First-principles data

compound; space group; system; functional; volume change [%]
NbSi2C3; P3m1; pressure: 9 GPa; r²SCAN; -3.918
Hf2Zr3N4; P-3m1; pressure: 12 GPa; r²SCAN; -4.652
YPd5Al2; I4/mmm; at 20 GPa; r²SCAN; -9.853
LaAlSiO; P6_3mc; pressure: 5 GPa; HSE06; -4.668